r2SCAN run on Ga4SnSb2Te in No. 82 finished: volume = 29 Å³ per atom